Computed values

Q: What does DFT (r2SCAN) give for InAlPAs in R3m (-0.5% biaxial strain in the (0001) plane)?
A: The wavenumber of the lowest-lying optical phonon at the Brillouin zone centre (negative if imaginary) is 64.67 cm⁻¹, the orientation-averaged phonon thermal conductivity at 300 K is 38.63 W/(m K), the lattice thermal conductivity perpendicular to the c axis at 300 K is 40.74 W/(m K), the lattice contribution to the c-axis thermal conductivity at 300 K is 34.39 W/(m K) and the average lattice thermal conductivity of the isotopically pure crystal at 300 K is 38.73 W/(m K).

Q: What does DFT-PBEsol give for rhombohedral B5N2P2As in No. 160?
A: The wavenumber of the lowest-lying optical phonon at the Brillouin zone centre (negative if imaginary) is 132.4 cm⁻¹.

Q: What does DFT (r2SCAN) give for tetragonal CSi2 in No. 119?
A: The wavenumber of the lowest-lying optical phonon at the Brillouin zone centre (negative if imaginary) is 184.2 cm⁻¹.

Q: What does hybrid DFT (HSE06) give for tetragonal Ba2Sr2As2O in No. 139?
A: The wavenumber of the lowest-lying optical phonon at the Brillouin zone centre (negative if imaginary) is 61.28 cm⁻¹.